According to DD-PBE0 on HSE06 geometries, interstitial Ir in zinc-blende GaAs in F-43m (charge +2, spin 1/2, about Cs symmetry, nucleus: As with 4 Ga at 2.45 to 2.46 Å, 6.19 Å from the atom with the most spin, mean of 2 alike) has a ⁷⁵As NQCC of 9.43 MHz and an integrated spin magnetization in the atom's Voronoi volume of 0.020 electrons.